First-principles data

corundum (Al2O3), vacancy on the aluminum sublattice (V_Al), charge -2, spin 1/2, about C1 symmetry, nucleus: Al with 6 O at 1.84 to 1.99 Å, 1.99 Å from the atom with the most spin; HSE06 hybrid DFT; ²⁷Al quadrupolar coupling constant 4.62 MHz; asymmetry of the EFG tensor 0.57; spin density integrated over the atom's Voronoi cell -0.006 electrons; spin-up minus spin-down s occupation in the atom's PAW sphere -0.001 electrons; p contribution to the site's PAW-sphere spin magnetisation -0.003 electrons; N_d↑ − N_d↓ in the atom's PAW sphere -0.002 electrons
a free-standing (011) film of 8 cation layers cut from polar orthorhombic (Pca21) Hf0.5Zr0.5O2, polar axis c, Hf and Zr in alternate planes, with 1 × (O replaced by 2 F) on each face per 37 Å² cell, faces named by its polarization as cut; r2SCAN+rVV10 (remark: not checked against measurements; the film left that phase as it relaxed, and what it became depends on the search); mean bond length of F bound to 1 cation (at the polarization's negative face) 1.91 Å; mean Bader charge of F bound to 1 cation (at the polarization's negative face) -0.70 e; average bond length of 2-fold coordinated F at the negative polar surface 2.17 Å; mean atoms-in-molecules (AIM) charge per F atom bonded to 2 cations at the negative (P−) polar face -0.79 e; average bond length of 3-fold coordinated O at the negative polar surface 2.11 Å; mean atoms-in-molecules (AIM) charge per O atom bonded to 3 cations at the negative (P−) polar face -1.30 e
reaction Ti(N(CH3)2)* + H* → Ti* + HN(CH3)2* on Si-terminated TiSi(210) (axes b < c < a); r2SCAN+rVV10//rev-vdW-DF2 (remark: the same calculation in rev-vdW-DF2 missed its lab check; the saddle is only one stage's, and another may be higher; DFT didn't follow the whole path); E_TS − E_IS, with the reactants adsorbed separately as the initial state 1.69 eV
TiN(111)/o-Hf0.5Zr0.5O2/TiN(111) heterostructure with extra O at an areal density of 5.6 nm⁻², Ti atom (bonded to 3 N at 2.08 to 2.23 Å, 1 C at 2.09 Å and 2 O at 2.18 to 2.19 Å; bonded to the added C; in the electrode's outer plane that the polarization points away from) at C on O's site (1.4 Å outside the electrode's outer plane that the polarization points away from) in a stack; LAK ΔSCF on r2SCAN geometries (remark: atoms' shifts narrowly missed their lab check; one small model of the interface; the oxide has a head-to-head domain wall); E_B(Ti 2p, with defect) − E_B(Ti 2p, same atom without defect) 0.01 eV
Mg3Pt (space group P63/mmc), r2SCAN structure; r2SCAN + Boltzmann transport with a constant relaxation time (remark: this method missed its lab check on Hall coefficients for a constant mean free path; a component's sign depends on the scattering that is assumed); ordinary R_H at 295 K (H ∥ a, low-field limit, negative if electron-like) 0.876 ×10⁻¹⁰ m³/C; 295 K low-field ordinary Hall coefficient (B along c, electrons negative, holes positive) 2.52 ×10⁻¹⁰ m³/C; ordinary ⟨R_H⟩ (295 K, B → 0, orientation average) 1.42 ×10⁻¹⁰ m³/C
gas-phase dissociative electron attachment e⁻ + BMe2(OSiMe3) → BMe2⁻ + OSiMe3; ωB97M-V//ωB97X-D3(BJ) (remark: not checked against measurements); reaction threshold energy from thermochemistry at 0 K 6.41 eV
amorphous Si3N4 bearing 4.3 NH2 groups and 4.3 NH groups per square nanometer, C atom (in C4H8O; bonded to 2 H and 2 C; one of 2 alike) of reacted butanal (inserted into a surface Si-N bond), coverage 0.86 per nm²; PBEsol ΔSCF on r2SCAN+rVV10 geometries (remark: its lab check passed, but had no case like this; one small patch, and a learned potential made the glass; the surface is metastable, as it has a lower form; other products may be lower); C 1s core ionization energy (relative to the vacuum level of the surface with no adsorbate, calibrated using one experimental peak) 289.12 eV
gaseous toluene⁺, doublet, cation of: toluene; ωB97X-D3(BJ); net charge on the CH3 group from Hirshfeld population analysis 0.20 e; Hirshfeld charge on the C atom not bonded to H 0.13 e; minimum Hirshfeld charge on a single CH group 0.11 e; maximum Hirshfeld group charge q_max(CH) 0.21 e; Hirshfeld spin population on the CH3 group 0.10; Hirshfeld spin population of the carbon atom with no attached hydrogen 0.30
Ni in place of one Mo atom 2.3 Å below the Mo/Si-terminated tetragonal MoSi2(110) surface; BEEF-vdW on rescaled rev-vdW-DF2 geometries (remark: the same calculation in rev-vdW-DF2 missed its lab check on pure metals); formation energy of substitutional Ni with respect to elemental solid Mo and ferromagnetic bulk Ni 1.96 eV; ΔE_seg (this site minus the equivalent site at 4.6 Å depth) -0.20 eV
low-density a-InGaZnO4 (ρ = 5.53 g/cm³), Zn atom (neighbours O at 1.93, 1.95 and 1.95 Å; nearest metal Ga at 2.70 Å; 2.26 Å from the defect) at an O vacancy (charge +1; the missing O was bonded to 2 Ga and 3 Zn; nearest metals Ga at 1.6 Å, Zn at 2.3 Å, Zn at 2.4 Å, Ga at 2.4 Å and Zn at 2.4 Å); HSE06 on r2SCAN geometries (remark: not checked against measurements; a learned potential made the glass; the isotropic part lacks core polarization; this form is never the stable one in HSE06); ⁶⁷Zn isotropic hyperfine parameter A_iso 5.7 MHz; zinc-67 principal hyperfine parameter A of smallest magnitude 1.1 MHz; principal value of A(⁶⁷Zn) with the second-largest magnitude 4.8 MHz; largest-magnitude principal component of the zinc-67 hyperfine interaction 11.2 MHz
antipolar orthorhombic (Pbca) ZrO2 with Sr on 6.25% of the cation sites and compensating vacancies on 3.12% of the O sites, with the dopants filling adjacent cation planes in turn, normal to the polar phase's c axis, stress-free, Zr30Sr2O62 cell; r2SCAN meta-GGA (remark: not checked against measurements); relative energy with respect to the ferroelectric Pca2_1 phase -3.3 meV per formula unit
a-In-Ga-O (cation ratio In:Ga = 3:1), O atom (bonded to 1 In and 2 Ga at 1.93 to 2.13 Å), defect-free, quenched sample 1; r2SCAN with semicore states (remark: such values missed their lab check; a learned potential made the glass); ¹⁷O quadrupole coupling constant (C_Q) 5.32 MHz
Ru(0001), with a full layer of H in fcc hollows, surface Ru atom (bonded to 3 H and 9 Ru, and to C of the adsorbate; level with the adsorbate-free surface's top heavy atom) beside reacted C2H2 (turned into C2H3 (with H from the slab, on Ru)), coverage 0.99 per nm²; RPBE ΔSCF on r2SCAN+rVV10 geometries (remark: other products may be lower); binding energy E_b of the ruthenium 3d5/2 level with respect to the Fermi energy after calibration to one experimental line 279.91 eV; ΔE_B(Ru 3d5/2) relative to the substrate line -0.09 eV
free-standing monolayer 1H-MoS2 with three empty S columns encircling one ring and one adsorbed Ru atom, where it lands; r2SCAN+rVV10; Bader charge on the Ru atom -0.26 e; Hirshfeld atomic spin moment, Ru 1.41 μB; N↑ − N↓ 2 μB; d_min(Ru–Mo) 2.45 Å
gaseous RuCl(CO), name: carbonylchlororuthenium; r2SCAN-D4//ωB97X-D3(BJ) (remark: a ground state's spin is unsure); E_el(doublet) − E_el(quartet) 0.16 eV
CH3C(O)CH2O* dissociation to CH3C(CH2)O* + O* at the (111) surface of copper; optB88-vdW//rev-vdW-DF2 (remark: not checked against measurements); energy change of the surface reaction, each species adsorbed on its own 0.25 eV
single interstitial Cu atom in a-Si3N4, charge -1, mean over cells' lowest sites; r2SCAN meta-GGA (remark: this method missed its lab check; a learned potential made the glass; the guest binds to a flaw of the glass in some cells); NN distance around Cu 2.02 Å
amorphous HfO2 with 6.7 OH per nm², reaction Hf(NEtMe)4 → HfC12H32N4(H)* (in which the surface's O-H bond parts, with what it took from the surface in brackets; Hf(NEtMe)4 = tetrakis(ethylmethylamido)hafnium) at a full inhibitor layer of bis(dimethylamino)dimethylsilane (bound by SiMe2(NMe2)2 + H* → SiC4H12N* + C2H7N; 1.7 per nm²), less one molecule per cell,, 1.19 nm² cell; optB88-vdW//r2SCAN+rVV10 (remark: not checked against measurements; one patch of a glass that a learned potential made); E_TS − E(separated reactants) -1.77 eV; inhibitor-induced shift in transition-state energy (inhibited minus uninhibited surface, each at its best site) -0.04 eV
substitutional N on an O site with added H near the amorphous HfO2/amorphous InGaZn4O7 interface, 2.7 Å into the amorphous InGaZn4O7 from interface 1; HISS (remark: one site in one model; not checked against measurements); E_bind of H (isolated-atom reference, positive = stable against loss of the atom), same charge 0 with and without the atom 4.26 eV; detachment energy of hydrogen as a free atom when the Fermi level lies at the conduction band edge of amorphous InGaZn4O7 3.46 eV
near-interfacial V_O defect with one Cl atom added, a-Al2O3 on a-In3GaZn2O8, 0.4 Å into the amorphous Al2O3 from interface 1; HSE06 hybrid DFT (remark: one site in one model; a lower structure may be missing; not checked against measurements); energy required to remove the Cl atom to a free atom, with the Fermi level at the VBM of amorphous In3GaZn2O8 -0.03 eV; dissociation energy for release of a free Cl atom, E_F at midgap of a-In3GaZn2O8 1.10 eV; detachment energy of chlorine as a free atom when the Fermi level lies at the conduction band edge of amorphous In3GaZn2O8 2.23 eV
Al3 Nb1 (space group I4/mmm, tetragonal), off-center H on the Al site, the 2b Al site, D022 structure; RPBE (remark: not checked against measurements); relative formation energy of H (most stable site = 0) under extreme Al-rich conditions, at which a native defect forms at no energy cost 1.75 eV; relative formation energy of H (most stable site = 0) under extreme Nb-rich conditions, at which a native defect forms at no energy cost 0.50 eV; E_f − E_f,min for H sites at mid-range chemical potentials 0.98 eV
Al1 N1, nitrogen-site sulfur (S_N), charge +1, no free-carrier scattering, 1e20 defects/cm³, 300 K, relaxation-time approximation; r2SCAN + T-matrix and Boltzmann transport (remark: this method missed its lab check on dopants that give free carriers; the defect's scattering is probably a little low); vibrational frequency below which modes carry 50% of the phonon heat flux 3.4 THz; MFP below which phonons contribute 50% of the lattice thermal conductivity 620 nm
monoclinic ZrO2, zirconium-site copper (Cu_Zr), charge +2, spin 3/2, about C1 symmetry, nucleus: Zr with 7 O at 2.04 to 2.36 Å, 2.36 Å from the atom with the most spin; HSE06 hybrid DFT (remark: hardly checked against measurements for such a metal; a lower, rearranged state exists; the ground state is unsure; the isotropic part is numerically unsure by about 3 MHz; the isotropic part lacks core polarization); ⁹¹Zr principal hyperfine coupling constant of smallest magnitude 5.71 MHz; ⁹¹Zr hyperfine interaction tensor eigenvalue of second-largest magnitude 6.18 MHz; largest-magnitude principal value of the ⁹¹Zr hyperfine tensor 6.44 MHz
amorphous indium gallium zinc oxide (In:Ga:Zn = 5:1:6 in atomic ratio) with interstitial hydrogen, 162-atom sample no. 4, Fermi level at the conduction band minimum, against ½H2; r2SCAN meta-GGA (remark: a learned potential made the glass; not checked against measurements); site-minimum formation energy, charge +1 -1.15 eV; minimum formation energy across sites in the -1 charge state, excluding non-hydride configurations at -1 1.05 eV; E_form at the most stable site (OH beside 2 trapped e⁻, q = -1) 0.66 eV
polar orthorhombic (Pca21) Hf0.5Zr0.5O2 with Mg on 3.12% of the cation sites, compensating vacancies on 1.56% of the O sites and uncompensated vacancies on 3.12% of the O sites, stress-free, one quasi-random Zr16Hf15MgO61 cell, single domain, axis 1 the long one and 3 along the polarization as counted from fluorite; HSE06 hybrid DFT (remark: not checked against measurements); piezoelectric coefficient d33 -1.7 pm/V; piezoelectric coefficient d31 -1.8 pm/V; piezoelectric coefficient d32 -1.6 pm/V; piezoelectric coefficient d15 0.0 pm/V; piezoelectric coefficient d24 11.5 pm/V; effective d33,f of a film clamped by its substrate, along c -2.64 pm/V
gas-phase dissociative ionization e⁻ + AlBr3(thf) → AlBr3 + THF⁺ + 2 e⁻, thf: tetrahydrofuran; ωB97M-V//ωB97X-D3(BJ) (remark: not checked against measurements); reaction threshold energy from thermochemistry at 0 K 10.80 eV
NH-decorated oxygen vacancy close to the a-SiO2/a-InGaZnO4 interface in model 2, 1.2 Å into the amorphous InGaZnO4 from interface 1; HISS (remark: one site in one model; the defect moves or rebonds away from this site; a nearby site is lower; a lower structure may be missing; not checked against measurements); passivation energy relative to N2 and H2 molecular reservoirs (negative = exothermic), E_F at midgap of amorphous InGaZnO4 1.38 eV; passivation reaction energy (negative if exothermic) from NH3, releasing H2, Fermi level at mid-gap of amorphous InGaZnO4 2.61 eV
SiH2 adsorbed on bare W(110), coverage 0.88 per nm², intact; RPBE (remark: the same calculation in r2SCAN+rVV10 missed its lab check; at best metastable, as a reacted form is lower in r2SCAN+rVV10); adsorption energy, defined as E(adsorbate/surface) − E(surface) − E(free adsorbate) -4.12 eV
initially bare Pd(110), after adsorbing 9.3 Cl per nm², removal of one surface atom as Pd(g), 0.86 nm² cell; rev-vdW-DF2//r2SCAN+rVV10 (remark: not checked against measurements; a rebuilt layer, which a real surface needn't reach; an upper bound; its electronic state is in doubt; r2SCAN+rVV10's magnetism here may be an artefact); ΔE_rem (minimum over sites found, any ligands supplied by the surface) 4.27 eV
dissociative ionization of gaseous RuI2(CO) to RuI2⁺ + CO + 2e⁻ by electron impact; r2SCAN-D4//ωB97X-D3(BJ) (remark: not checked against measurements; a ground state's spin is unsure); reaction threshold energy from thermochemistry at 0 K 10.47 eV
single interstitial V atom in a-SiO2, charge +1, Fermi level at mid-gap, mean over cells' lowest sites; r2SCAN+rVV10 on r2SCAN geometries (remark: not checked against measurements; a learned potential made the glass); E_sol (ref. bulk V) 1.85 eV; solution energy (atomic V reference) -3.06 eV
As1 Ga1, gallium-site antimony (Sb_Ga), charge +2, atom: As with 3 Ga at 2.50 Å and 1 Sb at 2.62 Å, 2.6 Å from the defect; r2SCAN meta-GGA; As Bader charge q (ground state) -0.54 e; As Bader charge variation ΔQ with respect to the perfect lattice 0.13 e